Calculated properties

* ScNiIn$_{5}$ (P4/mmm): r²SCAN scandium 3d density of states at the Fermi energy per eV per scandium atom 0.70, nickel 3d density of states at the Fermi energy per eV per nickel atom 0.51, indium 5s density of states at the Fermi energy per eV per indium atom 0.099, indium 5p density of states at the Fermi energy per eV per indium atom 0.24
* Hf2Ni4ZnIn (P-3m1): r²SCAN hafnium 5d density of states at the Fermi energy per eV per hafnium atom 0.86, nickel 3d density of states at the Fermi energy per eV per nickel atom 0.46, zinc 3d density of states at the Fermi energy per eV per zinc atom 0.016, indium 5s density of states at the Fermi energy per eV per indium atom 0.036, indium 5p density of states at the Fermi energy per eV per indium atom 0.67